Simulation summary

With SevenNet-l3i5 (machine-learned potential), we obtain for NaMgSb (space group P4/nmm) (-3.6% biaxial strain in the (001) plane) (remark: without LO-TO splitting) a maximum zone-center phonon frequency (no LO-TO splitting) of 230 cm-1.
Calculations on chromium silicon tritelluride (space group R-3, No. 148) with LDA yield an average volume per atom of 26.3 A^3/atom.